First-principles data

β-Si3N4(0001) with 6.0 NH2/nm² and 6.0 NH/nm², loss peak (mostly the antisymmetric N-H stretch of weakly hydrogen-bonded NH2 bonded to Si) in the infrared difference spectrum (after less before, reacting groups only, field normal to the surface, 20 cm-1 line width) of the step Ru(chd)(CO)3 → Ru(chd)(CO)2* + CO (chd = 1,3-cyclohexadiene), supercell cross-section 1.5 nm²
functional: r²SCAN+rVV10
remark: such values missed their lab check in r2SCAN+rVV10; the product may have lower forms
harmonic wavenumber: 3600 1/cm

wurtzite GaN, lithium-for-gallium substitution complexed with a manganese-for-gallium substitution, charge 0, Cs symmetry, local vibrational mode: the 2nd highest of 7, mostly of atoms other than the defect's Li
functional: RPBE at r²SCAN's lattice
remark: may lie within the host's longitudinal optical band
harmonic wavenumber: 733 1/cm